First-principles data

We ran DFT-PBE on AlMnNi2 (P4/mmm) (remark: doubtful: it includes the strain energy of another functional's geometry) and found that its mixing enthalpy with respect to Pm-3m NiAl and Pm-3m NiMn is -25.36 meV per atom.